Relaxed structures from a DFT study of these cases:
- an O dangling bond (backed by two Al) with Cl in place of the O near the interface of amorphous Al2O3 on monolayer WSe2
- an O dangling bond (backed by two Al) near the interface of amorphous Al2O3 on monolayer WSe2

They can include metastable forms and reference structures, such as a clean host or a free molecule. Learned potentials proposed many of the starting structures, and made any amorphous part.

A periodic cell (Al64H7O100Se32W16, charge -1), relaxed in r2SCAN+rVV10:
219
Lattice="13.1978 0 0 0 11.4296 0 0 0 19.3007" pbc="T T T"
Se 0.73 0.892 1.626
Se 4.012 0.907 1.582
Se 7.329 0.918 1.587
Se 10.627 0.917 1.628
Se 2.357 3.753 1.6
Se 5.67 3.752 1.595
Se 8.966 3.777 1.633
Se 0.705 6.616 1.603
Se 4.013 6.592 1.562
Se 7.331 6.604 1.578
Se 10.621 6.642 1.642
Se 2.356 9.474 1.573
Se 5.668 9.48 1.551
Se 8.981 9.483 1.582
Se 12.266 9.488 1.608
Se 12.254 3.795 1.667
W 5.667 5.666 3.247
W 4.019 8.506 3.211
W 7.311 8.521 3.224
W 5.668 11.384 3.236
W 0.727 2.804 3.291
W 4.014 2.806 3.262
W 7.316 2.811 3.276
W 10.607 2.819 3.301
W 2.367 5.662 3.255
W 8.965 5.678 3.287
W 12.271 5.69 3.306
W 0.723 8.518 3.263
W 10.618 8.542 3.28
W 2.381 11.374 3.262
W 8.961 11.381 3.263
W 12.281 11.384 3.288
Se 0.747 0.896 4.947
Se 4.028 0.896 4.925
Se 7.304 0.896 4.927
Se 10.607 0.896 4.945
Se 2.377 3.766 4.945
Se 5.658 3.768 4.93
Se 0.738 6.623 4.947
Se 4.019 6.619 4.904
Se 7.299 6.639 4.92
Se 2.4 9.454 4.896
Se 5.649 9.467 4.878
Se 8.933 9.466 4.906
Se 12.282 9.479 4.945
Se 8.951 3.769 4.962
Se 12.274 3.768 4.967
Se 10.612 6.645 4.96
H 1.508 9.446 7.423
H 9.553 6.284 7.476
O 12.366 0.592 7.71
H 7.465 8.492 7.762
O 6.979 9.335 7.806
O 9.715 10.27 7.775
O 1.5 10.374 7.772
O 1.393 2.293 7.92
O 1.342 7.747 7.934
O 9.465 5.454 7.951
Al 10.644 0.397 8.077
O 6.862 6.102 8.138
O 4.247 7.487 8.104
O 9.112 1.132 8.225
O 6.626 0.45 8.311
O 11.654 3.252 8.348
O 7.071 3.379 8.303
O 12.053 6.042 8.35
O 4.29 1.917 8.382
O 12.139 8.986 8.351
Al 8.038 10.873 8.371
Al 12.97 2.187 8.458
O 4.389 4.708 8.522
Al 5.325 8.905 8.5
Al 12.978 7.416 8.642
O 4.242 10.276 8.611
Al 13.038 10.547 8.583
Al 5.378 3.275 8.698
Al 10.948 4.776 8.824
Al 7.947 4.948 8.811
Al 5.354 6.288 8.89
Al 2.667 7.338 8.918
Al 5.052 0.391 8.97
Al 2.614 1.999 9.046
Al 8.253 2.324 9.102
Al 10.584 9.432 9.057
Al 2.44 10.237 9.36
O 9.304 3.695 9.528
O 11.336 11.031 9.664
O 2.283 5.856 9.817
O 5.952 7.983 9.834
O 9.744 8.194 9.872
O 2.694 0.46 9.98
O 0.71 10.143 10.08
O 8.341 10.465 10.114
O 13.14 1.737 10.236
Al 3.556 4.628 10.154
O 2.886 8.641 10.197
O 2.476 3.172 10.417
O 5.311 3.333 10.52
O 0.067 7.427 10.481
O 7.731 1.724 10.646
O 4.898 5.878 10.647
O 5.087 0.596 10.719
O 7.59 5.005 10.665
O 10.638 5.485 10.652
Al 11.942 0.694 11.144
Al 0.989 5.988 11.081
Al 8.512 8.934 11.115
Al 9.226 4.411 11.227
O 0.053 4.449 11.254
Al 10.695 7.239 11.262
Al 8.541 0.262 11.447
Al 13.161 9.174 11.368
Al 6.126 1.793 11.527
Al 0.901 2.795 11.474
Al 5.736 7.634 11.505
Al 3.501 0.568 11.641
Al 6.007 4.714 11.572
O 10.224 0.901 11.669
O 11.428 8.845 11.704
O 9.074 7.428 11.973
Al 2.972 8.621 11.974
O 6.885 8.898 12.034
O 10.429 3.45 12.157
Al 11.714 4.706 12.167
O 12.595 10.805 12.272
O 3.592 10.319 12.391
O 1.86 0.963 12.542
O 2.011 6.188 12.456
O 1.296 8.842 12.547
O 9.053 10.062 12.497
O 7.043 0.41 12.556
O 6.586 3.262 12.648
O 6.428 6.325 12.643
O 4.366 7.763 12.638
O 12.536 1.821 12.659
O 11.652 6.456 12.658
O 4.293 1.855 12.79
O 1.784 3.429 13.047
O 4.497 4.739 13.03
O 8.738 5.081 13.137
Al 10.825 9.991 13.068
Al 10.584 1.898 13.226
Al 8.094 6.718 13.156
Al 0.306 0.477 13.471
Al 7.38 9.63 13.603
Al 2.621 5.093 13.689
O 8.718 2.18 13.79
O 12.208 4.269 13.826
Al 4.989 6.439 13.803
Al 2.731 1.926 13.881
Al 5.181 3.182 13.909
Al 7.929 3.743 13.882
O 10.781 0.06 14.066
Al 7.494 0.977 14.14
Al 3.943 10.347 14.119
Al 11.802 7.054 14.286
Al 1.177 8.954 14.282
Al 0.474 3.525 14.352
O 7.893 8.006 14.356
O 10.972 8.675 14.379
O 5.572 9.935 14.624
O 0.492 10.53 14.714
O 3.551 6.175 14.829
O 7.92 10.852 14.801
O 3.329 0.428 14.861
O 0.943 1.846 14.855
O 6.129 1.784 14.932
O 3.653 3.168 14.949
O 6.544 4.287 14.864
O 0.212 7.628 14.946
O 2.873 9.081 14.851
O 10.977 2.306 14.986
O 1.401 4.884 15.02
Al 11.209 4.048 15.325
O 11.105 5.936 15.484
O 5.838 6.932 15.455
Al 10.639 0.639 15.744
O 9.418 4.167 15.943
Al 7.562 7.619 16.094
Al 10.564 8.931 16.121
O 12.796 3.597 16.246
Al 4.386 6.414 16.34
O 8.96 1.188 16.428
Al 5.765 10.131 16.4
O 12.249 0.512 16.547
O 9.411 7.691 16.535
Al 0.199 10.562 16.54
Al 3.218 0.503 16.633
Al 6.619 4.686 16.563
O 9.928 10.46 16.554
Al 8.237 10.897 16.553
Al 0.291 1.847 16.657
Al 6.083 1.75 16.706
Al 3.618 3.463 16.705
Al 0.886 4.801 16.696
Al 9.659 5.919 16.679
Al 3.028 8.948 16.666
Al 0.19 7.794 16.769
O 7.178 9.199 16.829
O 7.766 5.963 16.887
O 12.154 9.056 16.888
Al 8.972 2.81 17.028
O 4.84 4.777 16.99
O 1.344 9.159 17.018
O 4.07 10.371 16.973
O 6.594 0.136 17.09
O 1.516 0.488 17.076
O 4.331 1.856 17.16
O 7.154 3.092 17.263
O 2.022 3.609 17.338
O 3.737 7.585 17.363
O 0.387 6.254 17.464
O 10.246 2.843 18.23
O 10.488 5.461 18.165
H 11.39 5.796 18.245
O 12.807 2.155 18.402
H 11.807 2.347 18.358
H 10.434 3.802 18.403
H 0.003 2.863 18.932

A periodic cell (Al64H7O100Se32W16, net moment 1 μB), relaxed in r2SCAN+rVV10:
219
Lattice="13.1978 0 0 0 11.4296 0 0 0 19.3007" pbc="T T T"
Se 0.686 0.903 1.633
Se 3.97 0.917 1.59
Se 7.286 0.931 1.597
Se 10.583 0.929 1.631
Se 2.314 3.764 1.614
Se 5.622 3.763 1.606
Se 8.922 3.785 1.635
Se 0.66 6.625 1.605
Se 3.97 6.602 1.569
Se 7.287 6.616 1.587
Se 10.572 6.652 1.647
Se 2.313 9.486 1.587
Se 5.62 9.493 1.559
Se 8.936 9.492 1.589
Se 12.226 9.499 1.61
Se 12.215 3.803 1.671
W 3.978 8.51 3.222
W 7.261 8.536 3.233
W 5.627 11.396 3.249
W 0.684 2.81 3.303
W 3.969 2.809 3.276
W 7.271 2.826 3.286
W 10.566 2.834 3.307
W 2.321 5.681 3.267
W 5.627 5.679 3.259
W 8.919 5.68 3.296
W 12.225 5.702 3.312
W 0.674 8.521 3.272
W 10.583 8.559 3.288
W 2.34 11.394 3.275
W 8.918 11.387 3.27
W 12.234 11.393 3.294
Se 3.986 0.904 4.946
Se 7.265 0.91 4.939
Se 10.565 0.909 4.95
Se 5.614 3.78 4.944
Se 3.975 6.628 4.921
Se 7.258 6.651 4.934
Se 2.355 9.464 4.903
Se 5.604 9.479 4.894
Se 8.892 9.476 4.917
Se 0.7 0.904 4.962
Se 2.332 3.779 4.958
Se 8.908 3.777 4.976
Se 12.23 3.782 4.979
Se 0.689 6.631 4.962
Se 10.567 6.656 4.967
Se 12.24 9.492 4.958
H 9.554 6.313 7.537
H 1.476 9.38 7.471
O 12.353 0.578 7.7
H 7.455 8.45 7.805
O 6.976 9.299 7.798
O 1.486 10.336 7.762
O 9.714 10.256 7.77
O 1.39 2.265 7.899
O 9.462 5.449 7.945
O 1.338 7.728 7.917
Al 10.637 0.383 8.101
O 6.859 6.09 8.125
O 4.244 7.471 8.093
O 9.103 1.121 8.212
O 6.612 0.412 8.276
O 11.657 3.246 8.322
O 7.073 3.364 8.295
O 12.045 6.033 8.32
O 12.136 8.972 8.341
O 4.29 1.904 8.367
Al 8.031 10.849 8.37
Al 12.967 2.174 8.453
O 4.391 4.692 8.51
Al 5.318 8.891 8.502
Al 12.974 7.401 8.639
O 4.232 10.261 8.596
Al 13.03 10.535 8.583
Al 5.379 3.259 8.699
Al 10.948 4.765 8.82
Al 7.944 4.938 8.809
Al 5.352 6.274 8.887
Al 2.664 7.324 8.912
Al 5.047 0.374 8.959
Al 2.612 1.985 9.035
Al 8.261 2.318 9.101
Al 10.581 9.413 9.056
Al 2.435 10.224 9.354
O 9.31 3.686 9.522
O 11.334 11.015 9.663
O 2.278 5.84 9.803
O 5.946 7.965 9.83
O 9.738 8.173 9.862
O 2.692 0.447 9.967
Al 3.552 4.614 10.144
O 0.707 10.129 10.075
O 8.343 10.449 10.108
O 13.136 1.723 10.224
O 2.881 8.625 10.187
O 2.472 3.158 10.402
O 5.309 3.317 10.515
O 0.067 7.409 10.471
O 7.724 1.704 10.631
O 10.645 5.474 10.642
O 4.893 5.86 10.64
O 5.086 0.579 10.706
O 7.59 4.991 10.657
Al 11.943 0.685 11.146
Al 0.991 5.972 11.076
Al 8.515 8.92 11.114
O 0.055 4.433 11.249
Al 9.23 4.405 11.224
Al 10.698 7.224 11.26
Al 8.541 0.248 11.443
Al 13.159 9.162 11.365
Al 6.121 1.776 11.52
Al 0.904 2.777 11.471
Al 5.739 7.626 11.506
Al 3.5 0.552 11.631
Al 6.003 4.701 11.567
O 10.222 0.892 11.662
O 11.426 8.834 11.691
O 9.078 7.415 11.971
Al 2.97 8.6 11.967
O 6.889 8.887 12.029
O 10.431 3.439 12.153
Al 11.72 4.692 12.166
O 12.594 10.79 12.27
O 2.02 6.178 12.445
O 3.588 10.304 12.38
O 7.043 0.399 12.548
O 1.859 0.956 12.529
O 1.294 8.825 12.541
O 9.055 10.052 12.493
O 12.539 1.809 12.65
O 6.587 3.247 12.639
O 6.432 6.313 12.636
O 4.368 7.75 12.635
O 11.656 6.443 12.654
O 4.297 1.841 12.779
O 1.79 3.419 13.042
O 4.502 4.726 13.027
O 8.74 5.067 13.129
Al 10.828 9.979 13.063
Al 10.584 1.887 13.225
Al 8.097 6.706 13.155
Al 0.308 0.465 13.466
Al 7.382 9.619 13.601
Al 2.628 5.085 13.683
O 8.721 2.169 13.792
O 12.213 4.256 13.826
Al 4.996 6.428 13.801
Al 2.737 1.915 13.87
Al 5.183 3.169 13.904
Al 7.924 3.727 13.862
O 10.784 0.05 14.061
Al 7.492 0.966 14.132
Al 3.946 10.333 14.108
Al 0.483 3.516 14.346
Al 11.809 7.04 14.283
Al 1.18 8.942 14.276
O 7.898 7.995 14.354
O 10.98 8.663 14.372
O 5.575 9.924 14.617
O 0.495 10.518 14.711
O 0.94 1.833 14.847
O 3.557 6.164 14.827
O 2.876 9.069 14.845
O 7.922 10.846 14.798
O 3.33 0.416 14.85
O 6.129 1.773 14.927
O 3.656 3.154 14.945
O 6.553 4.274 14.857
O 0.219 7.615 14.944
O 10.985 2.294 14.987
O 1.407 4.875 15.015
Al 11.219 4.037 15.326
O 11.119 5.927 15.49
O 5.848 6.916 15.454
Al 10.639 0.624 15.74
O 9.443 4.159 15.967
Al 7.569 7.608 16.092
Al 10.57 8.918 16.113
O 12.809 3.586 16.251
Al 4.394 6.403 16.339
O 8.974 1.177 16.443
Al 5.769 10.123 16.391
O 9.417 7.68 16.535
O 9.93 10.445 16.548
Al 0.202 10.546 16.534
Al 8.241 10.888 16.548
Al 3.22 0.494 16.62
O 12.247 0.493 16.552
Al 0.279 1.827 16.639
Al 6.63 4.677 16.555
Al 6.086 1.741 16.699
Al 3.627 3.458 16.7
Al 0.899 4.798 16.692
Al 9.672 5.91 16.687
Al 3.034 8.937 16.657
Al 0.194 7.782 16.763
O 7.18 9.189 16.828
O 7.776 5.952 16.895
O 12.158 9.044 16.887
Al 8.98 2.801 17.037
O 4.853 4.768 16.989
O 1.35 9.147 17.02
O 4.072 10.363 16.967
O 6.598 0.127 17.089
O 1.516 0.484 17.073
O 4.334 1.847 17.158
O 7.159 3.081 17.263
O 2.045 3.636 17.359
O 3.744 7.576 17.363
O 0.384 6.244 17.471
O 10.513 5.476 18.183
H 11.432 5.776 18.203
O 10.235 2.849 18.266
O 12.81 2.159 18.404
H 11.811 2.357 18.358
H 10.429 3.813 18.413
H 0.018 2.904 18.867

A periodic cell (Al64H7O100Se32W16, charge -1), relaxed in HSE06+D3(BJ):
219
Lattice="13.1978 0 0 0 11.4296 0 0 0 19.3007" pbc="T T T"
Se 3.957 0.819 1.631
Se 7.27 0.828 1.643
Se 2.301 3.664 1.647
Se 5.614 3.662 1.647
Se 0.645 6.525 1.65
Se 3.956 6.505 1.613
Se 7.272 6.515 1.631
Se 2.298 9.385 1.621
Se 5.61 9.391 1.607
Se 8.921 9.395 1.635
Se 0.667 0.806 1.666
Se 10.566 0.829 1.676
Se 8.907 3.684 1.682
Se 12.196 3.702 1.713
Se 10.561 6.548 1.689
Se 12.206 9.398 1.655
W 0.67 2.716 3.321
W 3.956 2.717 3.297
W 7.259 2.721 3.315
W 10.55 2.729 3.337
W 2.308 5.573 3.289
W 5.608 5.576 3.285
W 8.906 5.586 3.322
W 12.213 5.599 3.339
W 0.664 8.43 3.295
W 3.96 8.418 3.25
W 7.254 8.432 3.265
W 10.559 8.452 3.314
W 2.321 11.286 3.291
W 5.609 11.294 3.277
W 8.903 11.291 3.303
W 12.222 11.296 3.319
Se 3.965 0.806 4.946
Se 3.959 6.53 4.926
Se 7.24 6.547 4.943
Se 2.338 9.368 4.915
Se 5.589 9.375 4.905
Se 8.879 9.375 4.933
Se 0.69 0.807 4.96
Se 7.246 0.806 4.951
Se 10.553 0.807 4.965
Se 2.318 3.678 4.963
Se 5.598 3.678 4.953
Se 8.894 3.68 4.984
Se 12.219 3.678 4.983
Se 0.68 6.535 4.966
Se 10.554 6.556 4.977
Se 12.224 9.39 4.96
H 9.543 6.281 7.477
H 1.481 9.435 7.462
O 12.357 0.615 7.721
H 7.45 8.517 7.775
O 6.966 9.354 7.825
O 9.71 10.279 7.782
O 1.488 10.373 7.779
O 1.388 2.297 7.929
O 1.333 7.765 7.934
O 9.459 5.461 7.962
Al 10.64 0.4 8.073
O 4.239 7.494 8.097
O 9.116 1.144 8.224
O 6.856 6.104 8.155
O 6.629 0.463 8.328
O 7.075 3.386 8.303
O 4.293 1.929 8.378
O 11.675 3.294 8.362
O 12.035 6.083 8.354
O 12.139 9.012 8.362
Al 8.039 10.889 8.385
Al 12.967 2.208 8.467
O 4.387 4.71 8.514
Al 5.309 8.915 8.499
Al 12.975 7.441 8.648
O 4.241 10.293 8.608
Al 13.032 10.572 8.594
Al 5.382 3.284 8.699
Al 10.951 4.805 8.828
Al 7.942 4.952 8.819
Al 5.346 6.297 8.892
Al 2.66 7.36 8.913
Al 5.051 0.405 8.971
Al 2.618 2.016 9.042
Al 8.259 2.336 9.099
Al 10.586 9.454 9.066
Al 2.437 10.26 9.355
O 9.303 3.707 9.534
O 11.337 11.05 9.665
O 2.275 5.876 9.801
O 5.921 7.986 9.829
O 9.763 8.213 9.884
O 2.705 0.479 9.973
Al 3.543 4.651 10.133
O 0.712 10.169 10.083
O 8.368 10.476 10.116
O 13.14 1.755 10.239
O 2.883 8.665 10.184
O 2.478 3.193 10.404
O 5.331 3.326 10.51
O 0.075 7.442 10.482
O 7.747 1.727 10.638
O 4.887 5.867 10.636
O 5.091 0.607 10.717
O 7.591 5.011 10.665
O 10.642 5.5 10.654
Al 11.949 0.713 11.147
Al 0.994 6.002 11.078
Al 8.546 8.951 11.121
Al 9.23 4.43 11.225
O 0.057 4.465 11.252
Al 10.71 7.253 11.265
Al 8.559 0.276 11.442
Al 13.169 9.19 11.362
Al 6.143 1.802 11.502
Al 0.906 2.812 11.467
Al 5.748 7.66 11.501
Al 3.507 0.591 11.632
Al 6.001 4.716 11.555
O 10.234 0.92 11.668
O 11.444 8.858 11.709
O 9.091 7.442 11.973
Al 2.983 8.652 11.958
O 6.91 8.912 12.012
O 10.431 3.471 12.159
Al 11.719 4.719 12.163
O 12.599 10.821 12.268
O 2.027 6.18 12.438
O 3.596 10.343 12.375
O 7.058 0.417 12.537
O 1.862 0.984 12.524
O 1.309 8.853 12.531
O 9.072 10.08 12.494
O 6.588 3.261 12.627
O 6.427 6.344 12.616
O 4.372 7.782 12.613
O 12.54 1.835 12.651
O 11.663 6.466 12.653
O 4.289 1.87 12.776
O 1.79 3.438 13.033
O 4.513 4.745 13.011
O 8.726 5.095 13.116
Al 8.089 6.732 13.133
Al 10.845 10.013 13.061
Al 10.592 1.916 13.219
Al 0.315 0.499 13.456
Al 7.396 9.652 13.579
Al 2.633 5.095 13.673
O 8.723 2.196 13.778
Al 7.922 3.749 13.842
O 12.216 4.277 13.817
Al 4.992 6.444 13.772
Al 2.735 1.945 13.858
Al 5.185 3.188 13.883
O 10.792 0.08 14.053
Al 7.498 0.995 14.115
Al 3.949 10.373 14.098
Al 0.483 3.538 14.338
Al 11.809 7.076 14.273
O 7.894 8.024 14.327
Al 1.188 8.976 14.262
O 10.986 8.696 14.366
O 5.578 9.965 14.59
O 0.505 10.55 14.689
O 3.332 0.45 14.836
O 0.946 1.859 14.833
O 6.553 4.292 14.831
O 3.563 6.181 14.802
O 2.884 9.104 14.819
O 7.924 10.875 14.779
O 6.134 1.797 14.905
O 3.66 3.185 14.924
O 0.22 7.653 14.918
O 10.984 2.322 14.978
O 1.411 4.895 14.996
Al 11.223 4.064 15.313
O 5.85 6.936 15.414
O 11.119 5.953 15.466
Al 10.645 0.653 15.726
O 9.447 4.186 15.938
Al 7.572 7.639 16.059
Al 10.577 8.948 16.103
O 12.821 3.607 16.229
Al 4.405 6.429 16.305
O 8.979 1.202 16.418
Al 5.78 10.161 16.358
O 12.258 0.518 16.522
Al 6.637 4.704 16.521
O 9.421 7.709 16.502
O 9.933 10.474 16.531
Al 0.213 10.578 16.507
Al 8.247 10.918 16.524
Al 3.226 0.528 16.601
Al 0.285 1.852 16.627
Al 3.045 8.97 16.628
Al 6.096 1.771 16.674
Al 3.638 3.487 16.676
Al 0.909 4.82 16.674
Al 9.67 5.937 16.656
Al 0.204 7.814 16.736
O 7.778 5.984 16.844
O 7.182 9.219 16.791
O 12.17 9.075 16.865
O 4.083 10.396 16.931
O 1.524 0.512 17.047
Al 8.989 2.828 17.008
O 4.864 4.797 16.956
O 1.36 9.178 16.978
O 6.606 0.158 17.06
O 4.344 1.877 17.128
O 7.169 3.11 17.226
O 2.062 3.665 17.328
O 3.761 7.611 17.314
O 0.411 6.279 17.427
O 10.236 2.867 18.232
O 10.48 5.497 18.152
H 11.376 5.829 18.238
O 12.812 2.162 18.383
H 11.823 2.364 18.356
H 10.416 3.822 18.401
H 0.024 2.834 18.938

A periodic cell (Al64H7O100Se32W16, net moment 1 μB), relaxed in HSE06+D3(BJ):
219
Lattice="13.1978 0 0 0 11.4296 0 0 0 19.3007" pbc="T T T"
Se 3.962 0.824 1.646
Se 3.962 6.511 1.624
Se 7.278 6.523 1.641
Se 2.304 9.397 1.634
Se 5.614 9.4 1.621
Se 8.927 9.401 1.643
Se 0.675 0.816 1.678
Se 7.276 0.837 1.653
Se 10.573 0.838 1.682
Se 2.308 3.671 1.661
Se 5.617 3.669 1.662
Se 8.912 3.691 1.688
Se 12.207 3.708 1.722
Se 0.651 6.534 1.661
Se 10.566 6.555 1.697
Se 12.216 9.405 1.664
W 0.679 2.722 3.339
W 3.959 2.719 3.315
W 7.266 2.729 3.329
W 10.556 2.741 3.346
W 2.314 5.583 3.303
W 5.618 5.587 3.299
W 8.911 5.59 3.335
W 0.674 8.439 3.311
W 3.961 8.424 3.264
W 7.259 8.44 3.277
W 10.568 8.463 3.325
W 2.326 11.295 3.312
W 5.618 11.304 3.293
W 8.91 11.297 3.312
W 12.228 11.303 3.33
W 12.217 5.605 3.351
Se 3.965 6.538 4.944
Se 2.345 9.379 4.944
Se 5.595 9.383 4.919
Se 8.887 9.384 4.948
Se 0.693 0.812 4.984
Se 3.973 0.811 4.969
Se 7.256 0.815 4.968
Se 10.559 0.817 4.972
Se 2.324 3.686 4.985
Se 5.605 3.686 4.968
Se 8.902 3.686 5.001
Se 12.222 3.686 5
Se 0.683 6.54 4.979
Se 7.249 6.556 4.96
Se 10.56 6.564 4.989
Se 12.23 9.399 4.977
H 9.556 6.315 7.535
O 12.366 0.576 7.713
H 1.379 8.781 7.689
H 7.46 8.508 7.818
O 6.975 9.346 7.821
O 1.497 10.205 7.77
O 9.721 10.283 7.783
O 1.385 2.298 7.904
O 1.312 7.744 7.93
O 9.459 5.461 7.953
Al 10.654 0.402 8.121
O 6.853 6.109 8.136
O 4.229 7.5 8.09
O 9.122 1.15 8.209
O 6.637 0.468 8.302
O 11.652 3.24 8.334
O 7.076 3.391 8.292
O 12.051 6.013 8.328
O 4.295 1.935 8.358
O 12.129 8.978 8.366
Al 8.049 10.895 8.382
Al 12.969 2.178 8.463
O 4.385 4.714 8.496
Al 5.315 8.923 8.498
Al 13.107 10.517 8.514
O 4.26 10.302 8.592
Al 5.382 3.289 8.695
Al 12.903 7.401 8.693
Al 10.934 4.755 8.829
Al 7.938 4.958 8.816
Al 5.348 6.297 8.888
Al 5.06 0.413 8.958
Al 2.615 2.017 9.025
Al 2.689 7.363 8.956
Al 8.259 2.337 9.089
Al 10.588 9.469 9.088
Al 2.423 10.282 9.29
O 9.306 3.71 9.527
O 11.306 11.056 9.684
O 2.252 5.872 9.769
O 5.916 7.979 9.821
O 9.759 8.211 9.878
O 2.708 0.485 9.953
Al 3.535 4.645 10.119
O 0.691 10.183 10.081
O 8.368 10.481 10.112
O 13.137 1.754 10.231
O 2.87 8.681 10.166
O 2.469 3.195 10.386
O 5.322 3.334 10.5
O 0.075 7.424 10.471
O 7.746 1.731 10.628
O 10.639 5.502 10.645
O 4.865 5.867 10.622
O 5.094 0.615 10.703
O 7.583 5.013 10.652
Al 11.947 0.705 11.137
Al 0.988 5.981 11.079
Al 8.544 8.959 11.12
Al 9.224 4.438 11.226
O 0.048 4.455 11.248
Al 10.696 7.252 11.273
Al 8.562 0.283 11.439
Al 13.164 9.214 11.36
Al 6.142 1.805 11.496
Al 0.898 2.796 11.468
Al 5.988 4.724 11.549
Al 5.749 7.681 11.5
Al 3.505 0.598 11.612
O 10.233 0.929 11.671
O 11.442 8.857 11.696
Al 2.982 8.683 11.943
O 9.079 7.446 11.969
O 6.907 8.93 12.004
O 10.423 3.476 12.159
Al 11.715 4.716 12.165
O 12.588 10.821 12.276
O 2.035 6.16 12.42
O 3.596 10.357 12.366
O 7.059 0.424 12.531
O 1.857 0.992 12.509
O 1.306 8.851 12.52
O 9.073 10.085 12.491
O 12.543 1.84 12.643
O 6.586 3.265 12.616
O 6.42 6.357 12.602
O 4.361 7.795 12.597
O 11.656 6.465 12.651
O 4.288 1.875 12.764
O 1.79 3.438 13.028
O 4.518 4.75 13.005
O 8.718 5.1 13.106
Al 8.08 6.738 13.133
Al 10.847 10.019 13.058
Al 10.592 1.919 13.219
Al 0.312 0.505 13.454
Al 7.396 9.663 13.576
Al 2.637 5.089 13.669
Al 2.736 1.949 13.844
O 8.722 2.203 13.785
Al 7.915 3.751 13.827
O 12.215 4.28 13.819
Al 4.984 6.456 13.761
Al 5.184 3.192 13.877
O 10.79 0.085 14.054
Al 7.494 1.002 14.109
Al 3.95 10.384 14.09
Al 0.485 3.54 14.331
Al 11.81 7.077 14.27
O 7.892 8.034 14.322
Al 1.189 8.978 14.252
O 10.989 8.699 14.36
O 5.579 9.975 14.582
O 0.507 10.552 14.685
O 3.328 0.458 14.826
O 0.938 1.859 14.828
O 6.556 4.294 14.824
O 3.559 6.189 14.794
O 2.885 9.112 14.81
O 7.923 10.885 14.778
O 6.129 1.802 14.899
O 3.656 3.193 14.916
O 0.224 7.654 14.912
O 10.988 2.325 14.982
O 1.412 4.895 14.992
Al 11.227 4.068 15.316
O 5.851 6.94 15.403
O 11.127 5.959 15.473
Al 10.642 0.653 15.726
O 9.463 4.194 15.958
Al 7.572 7.645 16.055
Al 10.577 8.951 16.095
O 12.826 3.609 16.237
Al 4.407 6.436 16.296
Al 5.779 10.17 16.349
O 8.987 1.206 16.435
O 12.252 0.513 16.528
Al 6.64 4.711 16.512
O 9.419 7.714 16.499
O 9.931 10.474 16.53
Al 0.212 10.575 16.5
Al 8.247 10.925 16.522
Al 3.223 0.537 16.59
Al 0.271 1.846 16.612
Al 3.047 8.976 16.617
Al 6.094 1.779 16.667
Al 3.64 3.5 16.669
Al 0.915 4.83 16.67
Al 9.675 5.945 16.662
Al 0.205 7.816 16.728
O 7.779 5.991 16.847
O 7.178 9.225 16.791
O 12.17 9.075 16.862
O 4.081 10.405 16.925
O 1.521 0.52 17.045
Al 8.991 2.835 17.015
O 4.869 4.806 16.951
O 1.362 9.179 16.977
O 6.605 0.166 17.06
O 4.341 1.885 17.124
O 7.168 3.116 17.226
O 2.078 3.701 17.347
O 3.766 7.619 17.31
O 0.403 6.283 17.431
O 10.495 5.529 18.169
H 11.41 5.822 18.192
O 10.222 2.888 18.263
O 12.813 2.171 18.389
H 11.826 2.379 18.357
H 10.408 3.846 18.409
H 0.035 2.887 18.875
